Computed values

Crystal & Case & Method & Remark & Result \\
\hline
F-terminated amorphous HfO2 (6.7 F nm⁻²) & surface F atom (bonded to 2 Hf, and to Hf of the adsorbate; 2.0 Å below the adsorbate-free surface's top heavy atom) beside intact adsorbed Hf(NMe2)4, adsorption density 0.84 nm⁻² & HSE06 ΔSCF on r2SCAN+rVV10 geometries & its lab check passed, but had no case like this; one small patch, and a learned potential made the glass; the surface is metastable, as it has a lower form & E_B(F 1s) (adsorbate-free surface E_vac = 0, calibrated to one experimental line) 691.17 eV \\
reaction Pt(CH3)3(Cp)* → Pt(CH2)(CH3)2(Cp)* + H* on Si-terminated PtSi(011) (axes b < a < c) precovered with 5.7 I per nm² & periodic surface cell of 1.58 square nanometres & harmonic transition-state theory on rev-vdW-DF2 & this method missed its lab check on clean surfaces' barriers; may be too fast, as any rise to the separated fragments isn't counted & log10 of the reactive sticking probability at 300 °C, assuming no blocking by the layer -22.7 \\